DFT results

compound, case, functional, remark, result
Re diffusion along the coincidence interface of Mo(110) with β-Si₃N₄(0001), "15:2 coincidence cell, rotation angle 19.5°, Si₃N₄ strained by 3.6% and 1.5%", RPBE, the same calculation in r2SCAN missed its lab check; an idealized interface, energy of the substitutional Re above the most stable state of Re there 0.00 eV; energy of the pair of substitutional Re and a vacancy on Mo sites above the most stable state of Re there 0.84 eV; energy of the Re interstitial or interstitialcy above the most stable state of Re there 1.08 eV
rhenium diffusion along the (10-12)[1-210] symmetric tilt grain boundary in hexagonal close-packed ruthenium, -, r2SCAN, this method missed its lab check, energy of the substitutional Re above the most stable state of Re there 0.00 eV; energy of the pair of substitutional Re and a vacancy on Ru sites above the most stable state of Re there 1.55 eV
rhenium interfacial diffusion at the coincidence-lattice interface of Mo(110) against Ti-terminated TiN(111), "14:13 coincidence cell, rotation angle 0.8°, TiN strained by 0.2% and -2.7%", PBEsol, the same calculation in r2SCAN missed its lab check; an idealized interface, energy of the substitutional Re above the most stable state of Re there 0.00 eV; energy of the pair of substitutional Re and a vacancy on Mo sites above the most stable state of Re there 2.76 eV; energy of the Re interstitial or interstitialcy above the most stable state of Re there 4.74 eV